HSE06 on r²SCAN+rVV10 geometries gives anatase TiO₂:Al,P (1 Al and 1 P at Ti sites, 8-formula-unit cell) (stress-free P1 structure, lowest-energy arrangement identified) (remark: not checked against measurements) a calculated band gap Eg of 3.6 eV.

DLPNO-CCSD(T)/CBS//B3LYP-D4 plus ωB97M-V/SMD solvation with no outer waters predicts that [Sn(OH)₆]²⁻(aq) + H₂O₂(aq) ⇌ [Sn(HO₂)(OH)₅]²⁻(aq) + H₂O (ligand, in any protonation state: peroxide) (remark: not checked against measurements, and ωB97M-V/SMD's mean absolute error on binding constants is 8.1 log units) has a log K at 25 °C of 2.5.

HSE06 on r²SCAN geometries gives an O atom (bonded to 2 In and 1 Zn at 1.90 to 2.17 Å) in amorphous phase of In-Ga-Zn-O with 4:2:3 cation stoichiometry (no defects, quench #4) (remark: such values missed their lab check; a learned potential made the glass) a NQCC C_Q for ¹⁷O of 6.51 MHz.

a collision-limit estimate on r²SCAN-D4//PBE0-D3(BJ) predicts that the gas-phase reaction ZrCl3(NHEt) → ZrCl3 + NHEt (remark: not checked against measurements) has a log10 of an upper bound on the high-pressure rate constant in s⁻¹ at 200 °C of -23.3, a log10 of an upper bound on the high-pressure rate constant in s⁻¹ at 300 °C of -15.9 and a log10 of an upper bound on the high-pressure rate constant in s⁻¹ at 400 °C of -10.8.

r²SCAN ΔSCF on r²SCAN+rVV10 geometries gives a Cl atom (in Cl2H2MoNO; bonded to Mo; accepting an H bond from O; one of 2 alike) of the adsorbed product of the step O-MoOCl3* + NH3 → O-MoOCl2(NH2)* + HCl (earlier: MoOCl4 binds at O-H and loses Cl as HCl) on low-cristobalite SiO₂ (101) facet terminated by single silanols at 4.9/nm² (coverage = 0.61/nm2) (remark: its lab check passed, but had no case like this; the product may have lower forms) a BE(Cl 2p3/2) relative to E_vac of the surface prior to adsorption (single-line experimental calibration) of 204.34 eV.

HSE06 hybrid DFT predicts that Mg/Ti co-substituted wurtzite GaN with cation-site fractions of 4.17% Mg and 4.17% Ti (stress-free, Ga₄₄Mg₂Ti₂N₄₈ SQS supercell, one configuration) (remark: this method missed its lab check) has a calculated band gap Eg (counting any defect levels) of 3.3 eV.

optB88-vdW//r²SCAN+rVV10 gives the reaction O-H* + HfCl4 → O-HfCl3* + HCl at a full inhibitor layer of ethanol (bound by EtOH + OH* → C2H5O* + H2O; 4.1 per nm²), less one molecule per cell, on OH-terminated amorphous TiO₂ (4.1 OH nm⁻²) (1.46 nm² surface unit cell) (remark: not checked against measurements; one patch of a glass that a learned potential made) an overall energy change of reaction from isolated reactants to isolated products of -0.61 eV.

r²SCAN+rVV10 gives a Cl atom (in ClSi; bonded to Si) of reacted Si2Cl6 (split into Cl3Si2 (on Ru) and 3 × Cl (on Al and Ru)) on clean RuAl(110) (coverage = 1.00/nm2) (remark: other products may be lower) a d(Cl–Si) of 2.03 Å and a Δz above the uppermost heavy atom of the adsorbate-free surface of 3.8 Å.

ωB97X-D3(BJ) gives gaseous MoCl3Br2⁺ (singlet, cation of: dibromotrichloromolybdenum) (remark: a ground state's spin is unsure) a Hirshfeld atomic charge of Mo of 0.72 e, a lowest Hirshfeld partial charge on any Cl atom of 0.00 e, a maximum Cl partial atomic charge (Hirshfeld) of 0.01 e, a lowest Hirshfeld partial charge on any Br atom of 0.08 e and a maximum Br partial atomic charge (Hirshfeld) of 0.18 e.

PBEsol on rescaled r²SCAN geometries gives an O interstitial defect in TiSi₂ [#70] (most stable configuration, O chemical potential from H₂O (reactant) and H₂ (product)) (remark: not checked against measurements) a solution energy E_sol excluding zero-point energy of 1.60 eV and an E_sol incl. r2SCAN ZPE of 1.38 eV.

HSE06 hybrid DFT gives a Mg substitutional in diamond cubic Si [#227] (charge 0, spin 1, about C3v symmetry, nucleus: Si with 4 Si at 2.35 to 2.36 Å, 3.69 Å from the atom with the most spin, mean of 6 alike) (remark: the isotropic part lacks core polarization) a ²⁹Si HFC Axx (principal value of smallest magnitude) of -4.90 MHz, an intermediate-magnitude principal value of the ²⁹Si hyperfine tensor of -5.12 MHz and a ²⁹Si principal hyperfine coupling constant of largest magnitude of -12.2 MHz.

HSE06-D3(BJ)//r²SCAN+rVV10 predicts that the reaction N-AlCl2* + N2H4 → N-AlCl(NHNH2)* + HCl (co-reactant's ligand exchange; following N-H* + AlCl3 → N-AlCl2* + HCl; the grafted Al is bonded to one N and two NH2 of the surface) on AlN(101̄0) fully covered by NH₂ on the top Al sites and H on the top N sites, one per site (surface cell area 0.93 nm²) (remark: not checked against measurements) has an E_ads before reaction (negative = bound) of -0.68 eV, a reaction energy after desorption of the gaseous product, relative to the separated reactants of 1.36 eV, an energy of reaction from isolated reactants to isolated products, at the best site identified of 0.99 eV, a reaction energy to the adsorbed product state, referenced to the separated reactants, before desorption of 0.06 eV and a desorption energy of the gas-phase product of 1.30 eV.